Computed values

PBE predicts that NbTaN [Cm] (+0.8% uniaxial strain along [100]) has a calculated bandgap energy of 0.00 eV.
GW (G0W0 from PBE) gives cubic dirubidium selenide a calculated minimum direct energy gap of 3.779 eV.
PBE predicts that a freestanding sheet of tungsten(IV) sulfide (+0.5% uniaxial strain along a shortest lattice vector) has a wavenumber of the lowest-lying optical phonon at the Brillouin zone centre (negative if imaginary) of 280.7 cm⁻¹.
r2SCAN+D3(BJ) gives SrK2H2Br2 [P4/mmm] (at 2 GPa) a cell parameter a of 4.535 Å, a lattice constant c of 9.491 Å, a density ρ of 2.788 g/cm³, a nearest-neighbor distance averaged over all atoms of 2.747 Å, a shortest Sr–X distance (X in the first shell) of 2.267 Å and a largest Sr–ligand distance in the first coordination shell of 2.267 Å.